Compound, System, Method, Remark, Result
cell of 16 CaO formula units in the NaCl structure with 8 Ba substituting for Ca, "single SQS cell clamped at its stress-free shape and volume, P1 space group, pseudocubic setting with a ≤ b ≤ c, one domain, T = 0 K", LDA, the same calculation in r2SCAN+rVV10 missed its lab check, ⟨εs⟩ 24.2; static κ along the a axis 24.1; zero-frequency dielectric constant for E ∥ b 29.4; static dielectric constant along c 19.2
tetragonal (P42/nmc) Hf0.5Zr0.5O2 doped with 6.25 at.% Sn (cation basis), "lattice-matched to the polar phase's (111) plane under -2% biaxial strain, own minimum-energy orientation, cation disorder from a single Hf15Zr15Sn2O64 SQS", LDA, "the same calculation in r2SCAN+rVV10 missed its lab check; the tetragonal cell is distorted, and is tetragonal only on average", "mean static dielectric constant at fixed strain 35.7; out-of-plane static permittivity at fixed strain, fourfold axis about 55° from the film normal 41.4; minimum principal static dielectric constant (clamped, constant strain) 17.5; middle eigenvalue of the static dielectric tensor at fixed strain 31.1; largest eigenvalue of the static dielectric tensor at fixed strain 58.5"
"perovskite BaTiO3:La,Sc (2 La_Ba + 2 Sc_Ti per 8 f.u.)", "one quasi-random cell, stress-free, space group Cm, pseudocubic axes a ≤ b ≤ c, single domain at 0 K and fixed strain", PBEsol, "the same calculation in r2SCAN+rVV10 missed its lab check; the cell is polar, so this may be a frozen ferroelectric's response", ⟨εs⟩ 60.2; static κ along the a axis 53.9; zero-frequency dielectric constant for E ∥ b 53.9; static dielectric constant along c 72.9
"gallium and vanadium co-doped ZrO2, monoclinic P21/c polymorph, 9.38% and 9.38% of cation sites respectively", "zero stress, one Zr26Ga3V3O64 special quasirandom structure (SQS)", PBEsol, -, "mean static dielectric constant at fixed strain 23.2; minimum principal static dielectric constant (clamped, constant strain) 18.1; middle eigenvalue of the static dielectric tensor at fixed strain 24.5; largest eigenvalue of the static dielectric tensor at fixed strain 27.0"
tetragonal (P42/nmc) HfO2 with Sc on 12.5% of the cation sites and compensating vacancies on 3.12% of the O sites, "clamped to the polar phase's (001) plane at 0% biaxial strain, in its own lowest orientation, one quasi-random Hf28Sc4O62 cell", r2SCAN+rVV10, "this method missed its lab check; the tetragonal cell is distorted, and is tetragonal only on average", "mean static dielectric constant at fixed strain 29.2; zero-frequency out-of-plane permittivity, strain-clamped, with in-plane fourfold axis 31.7; minimum principal static dielectric constant (clamped, constant strain) 19.4; middle eigenvalue of the static dielectric tensor at fixed strain 31.8; largest eigenvalue of the static dielectric tensor at fixed strain 36.6"
Ho-doped monoclinic HfO2 (P21/c) with Ho on 6.25% of cation sites and charge-compensating vacancies on 1.56% of O sites, "zero stress, one Hf30Ho2O63 special quasirandom structure (SQS)", r2SCAN+rVV10, -, "mean static dielectric constant at fixed strain 17.0; minimum principal static dielectric constant (clamped, constant strain) 14.3; middle eigenvalue of the static dielectric tensor at fixed strain 17.5; largest eigenvalue of the static dielectric tensor at fixed strain 19.1"
Tm-doped monoclinic Hf0.5Zr0.5O2 (P21/c) with Tm on 6.25% of cation sites and charge-compensating vacancies on 1.56% of O sites, "zero stress, one Hf15Zr15Tm2O63 special quasirandom structure (SQS)", HSE06, -, "mean static dielectric constant at fixed strain 17.8; minimum principal static dielectric constant (clamped, constant strain) 15.4; middle eigenvalue of the static dielectric tensor at fixed strain 18.2; largest eigenvalue of the static dielectric tensor at fixed strain 19.7"
"strontium and tungsten co-doped HfO2, monoclinic P21/c polymorph, 3.12% and 3.12% of cation sites respectively", "zero stress, one Hf30SrWO64 special quasirandom structure (SQS)", PBEsol, -, "mean static dielectric constant at fixed strain 19.1; minimum principal static dielectric constant (clamped, constant strain) 15.5; middle eigenvalue of the static dielectric tensor at fixed strain 19.9; largest eigenvalue of the static dielectric tensor at fixed strain 21.9"
perovskite BaZrO3 with 1 Ga for Zr and 1 interstitial H in 8 formula units, "lowest arrangement found, stress-free, space group P1, pseudocubic axes a ≤ b ≤ c, single domain at 0 K and fixed strain", PBEsol, the same calculation in r2SCAN+rVV10 missed its lab check; its symmetry isn't settled, ⟨εs⟩ 48.0; static κ along the a axis 45.4; zero-frequency dielectric constant for E ∥ b 52.9; static dielectric constant along c 45.7
Zn-substituted polar orthorhombic ZrO2 with Zn on 3.12% of cation sites and 1.56% of the O sites vacant to compensate it, "(001) film, +2% biaxial strain, one Zr31ZnO63 SQS", r2SCAN, not checked against measurements, "mean static dielectric constant at fixed strain 28.5; through-thickness static dielectric constant at fixed strain 30.7; mean electronic dielectric constant 4.96; κ along the long axis a (static, fixed strain) 22.2; static dielectric constant along b at fixed strain 32.5; ε33^S (static, polar axis c) 30.7"
perovskite SrZrO3 with 1 Al for Zr and 1 Nb for Zr in 8 formula units, "lowest arrangement found, stress-free, space group P-1, pseudocubic axes a ≤ b ≤ c, single domain at 0 K and fixed strain", LDA, the same calculation in r2SCAN+rVV10 missed its lab check, ⟨εs⟩ 48.3; static κ along the a axis 44.7; zero-frequency dielectric constant for E ∥ b 51.0; static dielectric constant along c 49.3
"tetragonal P42/nmc Hf0.5Zr0.5O2 with Al and Mo substituting 12.5% and 6.25% of the cations, respectively", "zero stress, one Hf13Zr13Al4Mo2O64 special quasirandom structure (SQS)", LDA, "the same calculation in r2SCAN+rVV10 missed its lab check; the tetragonal cell is distorted, and is tetragonal only on average", "mean static dielectric constant at fixed strain 29.8; minimum principal static dielectric constant (clamped, constant strain) 20.0; middle eigenvalue of the static dielectric tensor at fixed strain 31.4; largest eigenvalue of the static dielectric tensor at fixed strain 38.1"
Al-doped monoclinic ZrO2 (P21/c) with Al on 12.5% of cation sites and charge-compensating vacancies on 3.12% of O sites, "lattice-matched to the polar phase's (111) plane under +2% biaxial strain, own minimum-energy orientation, cation disorder from a single Zr28Al4O62 SQS", r2SCAN+rVV10, not checked against measurements, "mean static dielectric constant at fixed strain 20.5; strain-clamped static relative permittivity normal to the film, long axis at about 55° and twofold axis at about 55° to the normal, which lies in the obtuse angle 21.4; mean electronic dielectric constant 4.80; minimum principal static dielectric constant (clamped, constant strain) 17.2; middle eigenvalue of the static dielectric tensor at fixed strain 21.2; largest eigenvalue of the static dielectric tensor at fixed strain 23.2"
perovskite BaTiO3 with 1 Al for Ti and 1 Nb for Ti in 8 formula units, "lowest arrangement found, stress-free, space group Cm, pseudocubic axes a ≤ b ≤ c, single domain at 0 K and fixed strain", PBEsol, "the same calculation in r2SCAN+rVV10 missed its lab check; the cell is polar, so this may be a frozen ferroelectric's response", ⟨εs⟩ 71.8; static κ along the a axis 83.0; zero-frequency dielectric constant for E ∥ b 83.0; static dielectric constant along c 49.3
Zn/Nb-substituted SrHfO3 in the perovskite structure (1 Hf-site Zn and 2 Hf-site Nb per 8 f.u.), "lowest-energy arrangement found, stress-free relaxation, SG P-1, pseudocubic axes chosen so a ≤ b ≤ c, single domain at 0 K with strain fixed", r2SCAN+rVV10 with PBEsol's Born charges and ε∞, this method missed its lab check, ⟨εs⟩ 37.2; static κ along the a axis 38.0; zero-frequency dielectric constant for E ∥ b 37.9; static dielectric constant along c 35.9
tetragonal P42/nmc Hf0.75Zr0.25O2 with Mg substituting 3.12% of the cation sites and charge-compensating vacancies on 1.56% of the O sites, "zero stress, one Hf23Zr8MgO63 special quasirandom structure (SQS)", PBEsol, the same calculation in r2SCAN+rVV10 missed its lab check; functionals disagree widely, "mean static dielectric constant at fixed strain 73.5; minimum principal static dielectric constant (clamped, constant strain) 19.8; middle eigenvalue of the static dielectric tensor at fixed strain 93.8; largest eigenvalue of the static dielectric tensor at fixed strain 107.0"
"perovskite SrZrO3:Y,F (1 Y_Zr + 1 F_O per 8 f.u.)", "lowest-energy configuration found, zero stress, space group P1, pseudocubic axes a ≤ b ≤ c, single-domain response at 0 K and constant strain", LDA, "the same calculation in r2SCAN+rVV10 missed its lab check; the cell is polar, so this may be a frozen ferroelectric's response", ⟨εs⟩ 30.7; static κ along the a axis 34.9; zero-frequency dielectric constant for E ∥ b 28.5; static dielectric constant along c 28.6
"tetragonal P42/nmc Hf0.5Zr0.5O2 with Ge and Ce substituting 3.12% and 3.12% of the cations, respectively", "zero stress, one Hf15Zr15GeCeO64 special quasirandom structure (SQS)", r2SCAN+rVV10, this method missed its lab check; functionals disagree widely, "mean static dielectric constant at fixed strain 50.5; minimum principal static dielectric constant (clamped, constant strain) 19.4; middle eigenvalue of the static dielectric tensor at fixed strain 64.5; largest eigenvalue of the static dielectric tensor at fixed strain 67.5"
perovskite SrTiO3:Pb (4 Pb_Sr per 8 f.u.), "one stress-free quasi-random supercell, space group: P42mc, pseudocubic axes: a ≤ b ≤ c, single domain, temperature: 0 K, strain: fixed", PBEsol, "the same calculation in r2SCAN+rVV10 missed its lab check; the cell is polar, so this may be a frozen ferroelectric's response; omits the quantum motion that keeps real SrTiO3 non-polar", ⟨εs⟩ 138; static κ along the a axis 187; zero-frequency dielectric constant for E ∥ b 187; static dielectric constant along c 40.2
perovskite BaZrO3:Hf (2 Hf_Zr per 8 f.u.), "one quasi-random cell, stress-free, space group Cmcm, pseudocubic axes a ≤ b ≤ c, single domain at 0 K and fixed strain", r2SCAN+rVV10 with PBEsol's Born charges and ε∞, this method missed its lab check; its symmetry isn't settled, ⟨εs⟩ 45.5; static κ along the a axis 45.4; zero-frequency dielectric constant for E ∥ b 45.4; static dielectric constant along c 45.6
"tetragonal P42/nmc Hf0.5Zr0.5O2 with Ca and Ta substituting 6.25% and 12.5% of the cations, respectively", "zero stress, one Hf13Zr13Ta4Ca2O64 special quasirandom structure (SQS)", r2SCAN, "the same calculation in r2SCAN+rVV10 missed its lab check; the tetragonal cell is distorted, and is tetragonal only on average; linear only in small fields", "mean static dielectric constant at fixed strain 35.1; minimum principal static dielectric constant (clamped, constant strain) 18.4; middle eigenvalue of the static dielectric tensor at fixed strain 38.5; largest eigenvalue of the static dielectric tensor at fixed strain 48.4"
tetragonal P42/nmc Hf0.25Zr0.75O2 with Ga substituting 12.5% of the cation sites and charge-compensating vacancies on 3.12% of the O sites, "zero stress, one Zr21Hf7Ga4O62 special quasirandom structure (SQS)", r2SCAN, "the same calculation in r2SCAN+rVV10 missed its lab check; the tetragonal cell is distorted, and is tetragonal only on average", "mean static dielectric constant at fixed strain 27.0; minimum principal static dielectric constant (clamped, constant strain) 23.0; middle eigenvalue of the static dielectric tensor at fixed strain 28.1; largest eigenvalue of the static dielectric tensor at fixed strain 29.8"
"Y/Cl co-substituted tetragonal ZrO2 of space group P42/nmc, with Y on 3.12% of cation sites and Cl on 1.56% of anion sites", "zero stress, one Zr31YO63Cl special quasirandom structure (SQS)", r2SCAN+rVV10, "this method missed its lab check; the tetragonal cell is distorted, and is tetragonal only on average; the cell is held, and may deform if free", "mean static dielectric constant at fixed strain 49.6; minimum principal static dielectric constant (clamped, constant strain) 19.3; middle eigenvalue of the static dielectric tensor at fixed strain 61.8; largest eigenvalue of the static dielectric tensor at fixed strain 67.7"
P21/c monoclinic phase of HfO2 with Sn dopants occupying 6.25% of cation sites, "lattice-matched to the polar phase's (001) plane under 0% biaxial strain, own minimum-energy orientation, cation disorder from a single Hf30Sn2O64 SQS", LDA, not checked against measurements, "mean static dielectric constant at fixed strain 17.3; static κ normal to the film at fixed strain, long axis out-of-plane, 2-fold axis in-plane 14.5; mean electronic dielectric constant 5.01; minimum principal static dielectric constant (clamped, constant strain) 14.2; middle eigenvalue of the static dielectric tensor at fixed strain 18.4; largest eigenvalue of the static dielectric tensor at fixed strain 19.4"
Ho-doped monoclinic HfO2 (P21/c) with Ho on 18.8% of cation sites and charge-compensating vacancies on 4.69% of O sites, "zero stress, one Hf26Ho6O61 special quasirandom structure (SQS)", r2SCAN, -, "mean static dielectric constant at fixed strain 17.1; minimum principal static dielectric constant (clamped, constant strain) 15.2; middle eigenvalue of the static dielectric tensor at fixed strain 17.5; largest eigenvalue of the static dielectric tensor at fixed strain 18.5"
TiO2 (rutile), "(101) film coherently strained to SnO2, space group P1, axes of the ideal rutile cell, single domain at 0 K and constant strain", r2SCAN+rVV10 with PBEsol's Born charges and ε∞, "this method missed its lab check; functionals disagree on how polar it is; the cell is polar, so this may be a frozen ferroelectric's response; undoped rutile TiO2 comes out much too soft", ⟨εs⟩ 139; static k value in the film thickness direction 122; static κ along the a axis 109; zero-frequency dielectric constant for E ∥ b 102; static dielectric constant along c 206
polar orthorhombic (Pca21) Hf0.5Zr0.5O2 with Ba on 6.25% of the cation sites and compensating vacancies on 3.12% of the O sites, "(111) film at 0% biaxial strain, one quasi-random Hf15Zr15Ba2O62 cell", r2SCAN+rVV10, not checked against measurements, "mean static dielectric constant at fixed strain 23.4; through-thickness static dielectric constant at fixed strain 23.9; mean electronic dielectric constant 4.84; κ along the long axis a (static, fixed strain) 21.1; static dielectric constant along b at fixed strain 23.4; ε33^S (static, polar axis c) 25.8"
tetragonal (P42/nmc) Hf0.5Zr0.5O2 with Si on 3.12% of the cation sites and Ce on 3.12% of the cation sites, "stress-free, one quasi-random Hf15Zr15SiCeO64 cell", LDA, "the same calculation in r2SCAN+rVV10 missed its lab check; the tetragonal cell is distorted, and is tetragonal only on average", "mean static dielectric constant at fixed strain 41.7; minimum principal static dielectric constant (clamped, constant strain) 21.5; middle eigenvalue of the static dielectric tensor at fixed strain 45.4; largest eigenvalue of the static dielectric tensor at fixed strain 58.3"
perovskite BaTiO3 with 1 La for Ba and 1 K for Ba in 8 formula units, "lowest arrangement found, stress-free, space group Cm, pseudocubic axes a ≤ b ≤ c, single domain at 0 K and fixed strain", LDA, "the same calculation in r2SCAN+rVV10 missed its lab check; functionals disagree over twofold along one direction; the cell is polar, so this may be a frozen ferroelectric's response", ⟨εs⟩ 160; static κ along the a axis 173; zero-frequency dielectric constant for E ∥ b 173; static dielectric constant along c 134
La-substituted polar orthorhombic Hf0.25Zr0.75O2 with La on 6.25% of cation sites and 1.56% of the O sites vacant to compensate it, "zero stress, one Zr23Hf7La2O63 special quasirandom structure (SQS)", r2SCAN+rVV10, -, "mean static dielectric constant at fixed strain 25.1; κ along the long axis a (static, fixed strain) 21.9; static dielectric constant along b at fixed strain 26.0; ε33^S (static, polar axis c) 27.3"
Gd-substituted polar orthorhombic Hf0.75Zr0.25O2 with Gd on 12.5% of cation sites and 3.12% of the O sites vacant to compensate it, "zero stress, one Hf21Zr7Gd4O62 special quasirandom structure (SQS)", r2SCAN, -, "mean static dielectric constant at fixed strain 23.4; κ along the long axis a (static, fixed strain) 20.3; static dielectric constant along b at fixed strain 24.0; ε33^S (static, polar axis c) 25.9"
cell of 16 MgO formula units in the NaCl structure with 1 Zn substituting for Mg, "stress-free, space group Im-3m, pseudocubic axes a ≤ b ≤ c, single domain at 0 K and fixed strain", LDA, "the same calculation in r2SCAN+rVV10 missed its lab check; r2SCAN+rVV10 misses the rise in permittivity seen in real (Be,Mg)O films", ⟨εs⟩ 9.97; static κ along the a axis 9.97; zero-frequency dielectric constant for E ∥ b 9.97; static dielectric constant along c 9.97